First-principles data

Within r2SCAN meta-GGA, YPd₃Zn₂ (P6/mmm, no. 191) is found to have a reflectance (450 nm) of 61 %, a reflectance (550 nm) of 61 %, a reflectance (633 nm) of 58 % and a reflectance (650 nm) of 59 %.